Formula  Space group  Case  Functional  Result
KAlHf2O6  Amm2  -  r2SCAN  hole effective mass (harmonic mean over directions) 1.893 m0
TaWSn2S8  P3m1  -  r2SCAN  density of states within about 0.4 eV of the Fermi energy 0.208 states/eV per atom
TiPtIn  P-62m  -  LDA  density of states within about 0.2 eV of the Fermi energy 0.758 states/eV per atom; maximum spin magnetic moment on a single atom 0.000 μB
Pt3Ge  I4/mcm  at 6 GPa  r2SCAN  a-axis lattice constant 5.483 angstrom; c lattice constant 7.943 angstrom; ρ 18.30 g cm⁻³; average nearest-neighbor distance ⟨d_NN⟩ 2.550 angstrom; shortest Ge–neighbor distance in the first coordination shell 2.486 angstrom; d_max from Ge to its first coordination shell 3.100 angstrom